{"formula": "OH-terminated a-MoO3 (4.1 OH/nm²) as a model for molybdenum native oxide", "case": "reaction O-H* + Hf(NMe2)4 → O-Hf(NMe2)3* + HNMe2 (Hf(NMe2)4 = tetrakis(dimethylamido)hafnium), supercell area 1.46 nm², p_gas = 10 Pa", "xc": "transition-state theory on optB88-vdW//r2SCAN+rVV10", "remark": "not checked against measurements; a structure isn't fully relaxed; an upper limit; its electronic state is in doubt; one patch of a glass that a learned potential made; the path was followed in a higher electronic state", "Arrhenius activation energy of desorption of the gaseous product (250 °C) [eV]": 1.28, "log10 of the rate constant of desorption of the gaseous product in s⁻¹ (250 °C)": 6.4}
{"formula": "monoclinic ordered In0.125Al0.875N", "sg": "Cm", "case": "antimony-for-indium substitution (SbIn), ordered alloy", "xc": "DD-RSH-CAM", "remark": "a charge may not be stable", "lowest stable charge [e]": -1}
{"formula": "(0001)-oriented wurtzite AlN between shorted (110)-oriented tungsten electrodes", "case": "12 cation layers, mismatch taken up by straining the bcc W, abrupt interfaces, no domain walls", "xc": "TASK on r2SCAN+rVV10 geometries", "remark": "not checked against measurements", "out-of-plane electric field in the film (negative if it opposes the polarization) [MV/cm]": 3.3}
{"formula": "8-formula-unit anatase TiO2 cell containing 2 Al_Ti and 2 F_O", "case": "most stable of the configurations tested, unstressed, P2221 space group, axes in the ideal anatase setting with a ≤ b", "xc": "LDA", "remark": "the same calculation in PBEsol on the r2SCAN+rVV10 structure missed its lab check", "optical permittivity along a": 5.74, "optical permittivity along b": 5.74, "optical permittivity along c": 4.75}
{"formula": "amorphous mixed oxide of indium, gallium and zinc in the atomic proportions 1:2:1", "case": "In atom (neighbours O at 2.08, 2.14, 2.19, 2.21 and 2.35 Å; nearest metal Ga at 2.98 Å; 2.35 Å from the defect) at an O vacancy (charge +1; the missing O was bonded to 1 In, 2 Ga and 1 Zn; nearest metals Ga at 1.9 Å, Zn at 2.0 Å, In at 2.3 Å, Ga at 2.5 Å and Ga at 3.1 Å)", "xc": "HSE06 on r2SCAN geometries", "remark": "a learned potential made the glass; this form is never the stable one in HSE06", "net s spin on the atom (in its PAW sphere) [electrons]": 0.017, "net p spin on the atom (in its PAW sphere) [electrons]": 0.012, "net d spin on the atom (in its PAW sphere) [electrons]": 0.004}
{"formula": "gaseous IrCl3", "xc": "PW6B95-D3(BJ)//ωB97X-D3(BJ)", "remark": "strong spin-orbit coupling is left out", "energy of the singlet relative to the triplet [kJ/mol]": 18.3}
{"formula": "H_i near the a-Al2O3/a-InGaZn4O7 interface", "case": "distance to interface 1 = 1.2 Å, in a-InGaZn4O7, CN(O) = 1 at q = +1, CN(In) = 1 at q = -1", "xc": "HSE06", "remark": "one site in one model; this method missed its lab check", "isotropic H-1 hyperfine coupling of the atom with the most spin (charge state 0) [MHz]": 1343.6}
{"formula": "CH3NH2 on Si-terminated tetragonal MoSi2(112)", "xc": "rev-vdW-DF2", "remark": "this method missed its lab check on binding energies", "harmonic free energy of adsorption at 10 Pa (200 °C) [eV]": 0.01, "harmonic free energy of adsorption at 10 Pa (300 °C) [eV]": 0.25, "harmonic free energy of adsorption at 10 Pa (400 °C) [eV]": 0.49}
{"formula": "the reaction Mo((CH3)3CN)2(N(CH3)2)2* → Mo((CH3)3CN)(N(CH3)2)2* + (CH3)3CN* on Si-terminated Mo3Si(110)", "xc": "RPBE//rev-vdW-DF2", "remark": "the barrier may be far too high, as the path may not begin at the reactant's lowest pose; the reactant is unbound in this method, so this means little", "activation barrier from the adsorbed reactant [eV]": 1.62}
{"formula": "bare Ru(0001)", "case": "surface Ru atom (bonded to H and 9 Ru, and to C of the adsorbate; 0.1 Å above the adsorbate-free surface's top heavy atom; one of 2 alike) beside reacted SiH3(NEt2) (split into C4H10NSi (on Ru) and 3 × H (on Ru)), coverage 0.99 per nm²", "xc": "RPBE ΔSCF on r2SCAN+rVV10 geometries", "remark": "its lab check passed, but had no case like this; other products may be lower", "core-level Ru 3d5/2 binding energy (from the Fermi level, calibrated to one measured line) [eV]": 279.82, "core-level Ru 3d5/2 binding-energy shift (relative to the substrate's own line) [eV]": -0.18}
{"formula": "amorphous mixed oxide of indium, gallium and zinc in the atomic proportions 3:1:1", "case": "O atom (neighbours Ga at 1.92 Å (which has 3 O), Zn at 1.95 Å (4 O), In at 2.06 Å (4 O), In at 2.31 Å (5 O); 2.47 Å from the defect) at an O vacancy (charge +1; the missing O was bonded to 2 In, 1 Ga and 1 Zn; nearest metals Ga at 1.6 Å, In at 2.2 Å, In at 2.3 Å, Zn at 2.6 Å and Ga at 3.2 Å)", "xc": "HSE06 on r2SCAN geometries", "remark": "a learned potential made the glass; the structure isn't a minimum in HSE06; it may ionize in a larger cell; this form is never the stable one in HSE06", "net s spin on the atom (in its PAW sphere) [electrons]": 0.010, "net p spin on the atom (in its PAW sphere) [electrons]": 0.059}
{"formula": "triclinic ordered Hf0.5Zr0.5O2", "sg": "P-1", "case": "lead-for-zirconium substitution (PbZr), ordered alloy", "xc": "HSE06", "remark": "spin-orbit coupling matters here, and is left out; the host's gap may be too narrow", "transition level above valence band (0/-2) [eV]": 3.17, "transition level below conduction band (0/-2) [eV]": 2.28}
{"formula": "tetragonal (P42/nmc) Hf0.5Zr0.5O2 with Mg on 3.12% of the cation sites and W on 3.12% of the cation sites", "case": "stress-free, one quasi-random Hf15Zr15MgWO64 cell", "xc": "r2SCAN+rVV10", "effective coordination number of Mg": 5.9, "mean bond length of Mg [Å]": 2.134, "effective coordination number of Hf": 6.5, "mean bond length of Hf [Å]": 2.132, "effective coordination number of Zr": 6.6, "mean bond length of Zr [Å]": 2.147}
{"formula": "monoclinic P21/c Hf0.5Zr0.5O2 with 12.5% cation-site Y doping and 3.12% of O sites vacant for charge compensation", "case": "epitaxially strained to the (001) plane of the polar phase at -2% biaxial strain, in its own lowest-energy orientation, single Hf14Zr14Y4O62 SQS", "xc": "r2SCAN+rVV10", "remark": "not checked against measurements", "shortest edge of the pseudocubic cell [Å]": 4.977, "middle edge of the pseudocubic cell [Å]": 5.150, "longest edge of the pseudocubic cell [Å]": 5.395}
{"formula": "bare W(110) against amorphous Si3N4 having 4.3 NH2 and 4.3 NH sites per nm²", "case": "initial uptake of MoCl5 after the inhibitor benzotriazole (100 Pa; a full layer wherever it stays), precursor partial pressure 10 Pa", "xc": "transition-state theory on r2SCAN+rVV10 (no better than guessing on published processes)", "remark": "this method missed its lab check on sticking probabilities; first steps on ideal surfaces, not a film's selectivity; one patch of a glass that a learned potential made; the limits are for a further step that takes 1 s or no time; the slab has a lower form; this approach missed its lab check on selectivity; uptake on Si3N4 is rough; uptake on W(110) may be too high", "lower limit of log10 of the uptake rate on W(110) over that on Si3N4 (250 °C)": 11.9, "lower limit of log10 of the uptake rate on W(110) over that on Si3N4 (400 °C)": 10.5, "lower limit of log10 of the uptake rate on W(110) over that on Si3N4 (550 °C)": 9.7, "upper limit of log10 of the uptake rate on W(110) over that on Si3N4 (250 °C)": 24.8, "upper limit of log10 of the uptake rate on W(110) over that on Si3N4 (400 °C)": 20.6, "upper limit of log10 of the uptake rate on W(110) over that on Si3N4 (550 °C)": 17.9}
{"formula": "amorphous InGaZnO4", "case": "In atom (bonded to 6 O; 3.76 Å from the defect) at interstitial H (charge -1; as a hydroxyl; nearest metals Zn at 2.4 Å, Ga at 2.4 Å, Zn at 2.7 Å, In at 3.1 Å and In at 3.3 Å)", "xc": "r2SCAN", "remark": "not checked against measurements; a learned potential made the glass; metals trap two of the electrons, and in HSE06 such forms are almost never as stable as charge +1; includes a lasting rearrangement of the glass; without the cell's charged background, about 0.2 eV higher per unit of positive charge; with the core hole its sign may differ", "initial-state In 1s binding-energy shift (relative to its element's mean in the defect-free film) [eV]": 0.20, "initial-state In 1s binding-energy shift (relative to the same atom without the defect) [eV]": 0.23}
{"formula": "P at the coincidence interface of Mo(001) with TiN(001)", "case": "substituting on the most open Mo site, one solute atom per 0.79 nm², matched at 8:9 surface cells, rotated by 45°, TiN strained by -0.7% and -0.7%", "xc": "r2SCAN", "remark": "not checked against measurements; an idealized interface, with no sites tried inside the TiN", "segregation energy from a substitutional site in bulk Mo (negative if bound) [eV]": -0.01}
{"formula": "the reaction Ti(CH3)2Cp2* + H* → Ti(CH3)2(Cp)* + CpH* on Al-terminated Al3Ti(110)", "xc": "optB88-vdW//rev-vdW-DF2", "remark": "this method puts whole depositions too far uphill", "reaction energy (each species adsorbed separately) [eV]": -0.18}
{"formula": "HF attack on a SiH2(GeH3)-GeH3 cluster representing SiGe with Si–Ge bond rupture in aqueous medium", "case": "3 additional explicit water molecules, 1 M etchant, associative mechanism", "xc": "PBE0-D3(BJ)/SMD//B3LYP-D4", "remark": "this method missed its lab check; ωB97M-V's barriers for Ge and SiGe are far above those from measured etch rates", "Gibbs energy barrier at 25 °C (largest rise from the reactants or any minimum reached first) [kJ/mol]": 94.5, "log10 of the Eyring rate per bond in s⁻¹ (25 °C, 1 mol/L of etchant)": -3.8}
{"formula": "organosilicate glass (SiCOH) with 25% of its bridges as Si-CH2-Si (Si32C16O48H32 model)", "case": "one CO2 molecule, bottleneck of one simulation box, ring composition Si9C1O8, nearest atom of the unperturbed glass 2.24 Å from the center, minimum guest–host separation r(O···H) = 2.08 Å", "xc": "transition-state theory on r2SCAN+rVV10", "remark": "not checked against measurements; the glass is a bond-switching model; a lower path may be missing; uncertain by an order of magnitude or more; a real film may be far more permeable", "log10 of the permeability in mol/(m s Pa) (that cell's, dilute gas, 200 °C)": -25.1, "log10 of the permeability in mol/(m s Pa) (that cell's, dilute gas, 400 °C)": -22.2}
{"formula": "hydroxylated m-ZrO2(-111) with 4.5 bridging OH/nm²", "case": "reaction [C4H10O3P]H* + Hf(NMe2)4 → [C4H10O3P]Hf(NMe2)3* + HNMe2 (Hf(NMe2)4 = tetrakis(dimethylamido)hafnium) at a full inhibitor layer of butylphosphonic acid (bound by BuPO3H2 + OH* → PC4H10O3* + H2O; 4.5 per nm²), supercell area 1.33 nm², p_gas = 10 Pa", "xc": "transition-state theory on rev-vdW-DF2//r2SCAN+rVV10", "remark": "not checked against measurements; a product has no bond to the surface, and might desorb; other bonds change too; the reference layer relaxed to a lower form; the separated products may be too high; with estimated vibrations", "Arrhenius activation energy of desorption of the gaseous product (250 °C) [eV]": 0.56, "log10 of the rate constant of desorption of the gaseous product in s⁻¹ (250 °C)": 11.5}
{"formula": "single Rh adatom at an A-type step on Rh(111) with 50% Ta in the edge row, at every other site", "xc": "transition-state theory on RPBE with PBEsol's prefactor", "remark": "the same calculation in r2SCAN+rVV10 missed its lab check on barriers; the added element's arrangement is assumed", "rate per path of hopping along the step's foot (25 °C) [s⁻¹]": 0.00039, "rate per path of hopping along the step's foot (100 °C) [s⁻¹]": 0.65, "rate per path of hopping along the step's foot (250 °C) [s⁻¹]": 3000, "rate per path of hopping along the step's foot (400 °C) [s⁻¹]": 330000}
{"formula": "amorphous mixed oxide of indium, gallium and zinc in the atomic proportions 1:1:4", "case": "Zn atom (bonded to 4 O; 3.76 Å from the defect) at an O vacancy holding one H (charge +1; as H on metal; the missing O was bonded to 1 Ga and 3 Zn; nearest metals Ga at 1.7 Å, Zn at 1.9 Å, Zn at 2.5 Å, Zn at 2.6 Å and Zn at 3.2 Å)", "xc": "HSE06 on r2SCAN geometries", "remark": "such values missed their lab check; a learned potential made the glass; includes a lasting rearrangement of the glass", "quadrupole coupling C_Q of ⁶⁷Zn [MHz]": 26.7}
{"formula": "polar orthorhombic (Pca21) HfO2 with B on 6.25% of the cation sites and compensating vacancies on 1.56% of the O sites", "case": "stress-free, single Hf30B2O63 special quasirandom structure, collective polarization reversal through the Pbcm intermediate with oxygen crossing the cation planes", "xc": "r2SCAN+rVV10", "mean travel of the anions relative to the cations [Å]": 0.753, "effective charge of an anion over its travel [e]": -2.02}